Crystal, Symmetry, Functional, Remark, Result
Al4Ga3La, "P4/mmm, no. 123", PET-OMat-S (machine-learned potential), without LO-TO splitting, highest phonon wavenumber at q = 0 (without LO–TO splitting) 317 cm^-1
Sc2NiAg, P4/mmm, PET-OMat-S (machine-learned potential), -, formation energy -0.40 eV atom⁻¹